Calculated properties

## Mn6RuPt (P4/mmm)
r2SCAN results
K0: 127 GPa

## luzonite-type In0.25Ga0.75As
r2SCAN+rVV10 results
As 4s orbital occupancy per atom: 1.4
occupied As 4s band center relative to the valence band maximum: -10.93 eV
As 4p orbital occupancy per atom: 3.7
occupied As 4p band center relative to the valence band maximum: -2.96 eV

## MgMnSnO4 (Imma)
r2SCAN+U results
mh* along b: 1.6 m_e
mh* (∥ c): 10 m_e
effective mass of holes in the a direction: 21 m_e

## Mg8IrPt2 (C2/m)
r2SCAN results
width of the photon-energy range with hyperbolic dispersion: 0.00 eV
mean ε2 over 800–2500 nm (interband only, no Drude term): 38

## YAgAu (P4/mmm)
r2SCAN results
C11: 118 GPa
C12: 79.8 GPa
C13: 73.1 GPa
C33: 177 GPa
C44: 31.6 GPa
C66: 67.9 GPa

## Ag2SnF7 (C2/c)
r2SCAN results
mean atoms-in-molecules (AIM) basin volume for Ag: 17.1 Å³
mean atoms-in-molecules (AIM) basin volume for Sn: 9.4 Å³
mean atoms-in-molecules (AIM) basin volume for F: 13.0 Å³

## Tb8Rh5C12 (C2/m)
r2SCAN results
first-neighbor distance r(C–C): 1.29 Å
closest Rh–C contact distance: 1.95 Å
closest Tb–C contact distance: 2.36 Å

## CdAlIO6 (P-31c)
r2SCAN results
Cd 4d orbital occupancy per atom: 9.9
occupied Cd 4d band center relative to the valence band maximum: -5.51 eV
Al 3p orbital occupancy per atom: 0.7
occupied Al 3p band center relative to the valence band maximum: -3.89 eV
I 5p orbital occupancy per atom: 1.5
occupied I 5p band center relative to the valence band maximum: -5.94 eV

## Ni2Si (Pmmn)
r2SCAN results
closest Ni–Si contact distance: 2.25 Å

## Ba2ZnUSe5 (Cmc21)
r2SCAN+rVV10 results
formation energy: -1.80 eV atom⁻¹

## Ag2NiAlF7 weberite
r2SCAN+U results
C11: 143 GPa
C12: 72.7 GPa
C13: 59.3 GPa
C22: 136 GPa
C23: 70.7 GPa
C33: 112 GPa

## C4H4O4N2 (P21/c)
r2SCAN+rVV10 shifted to the HSE06 gap results
absorption threshold for vertical transitions at α = 1 μm⁻¹: 2.84 eV
calculated absorption onset energy minus bandgap: 0.00 eV
absorption threshold for vertical transitions at α = 10 μm⁻¹: 2.88 eV
direct absorption coefficient at 589 nm: 0.00 per μm
η_max of an ideal 0.5 μm thick solar cell (direct transitions only): 6.6 %

## La2ScPt4Sn3 (P-4m2)
r2SCAN results
Fermi-level density of states: 0.76 per eV per atom

## Y7Ir2Bi2 (Imm2)
r2SCAN results
volume per atom: 27.7 Å³ per atom

## SrCa3N2I2 (P3m1)
r2SCAN results
valence-band separation Ev1 − Ev2: 0.00 eV

## Sc2PtZn2 (Cmmm)
r2SCAN results
imaginary part of the interband dielectric function at 3 eV: 8.0
imaginary part of the interband dielectric function at 5 eV: 12